DFT results

1. an O vacancy near the interface of amorphous Al2O3 on amorphous InGa3Zn2O8, 0.3 Å into the amorphous InGa3Zn2O8 from interface 1: HISS (remark: one site in one model; shallow levels aren't counted; includes a wider rearrangement of the stack; a lower structure may be missing) stable charge with the Fermi level at the VBM of amorphous InGa3Zn2O8 2 e, stable charge with the Fermi level at the CBM of amorphous InGa3Zn2O8 0.00 e
2. an O vacancy near the interface of amorphous HfO2 on amorphous InGa3Zn2O8, 6.3 Å into the amorphous InGa3Zn2O8 from interface 1: HISS (remark: one site in one model; shallow levels aren't counted; a nearby site is lower; a lower state of another sort isn't counted; a lower structure may be missing) stable charge with the Fermi level at the VBM of amorphous InGa3Zn2O8 2 e, stable charge with the Fermi level at the CBM of amorphous InGa3Zn2O8 0.00 e